ordered In0.4Ga0.6P0.2As0.8 (space group Imm2, #44), (100) slab, 8.2 Å thick film | LDA | ionization energy 5.13 eV
BaGeIrO6 (space group P312, #149), (11-20) slab, 5.1 Å thick film | PBEsol (remark: not the ground state) | ionization energy 6.04 eV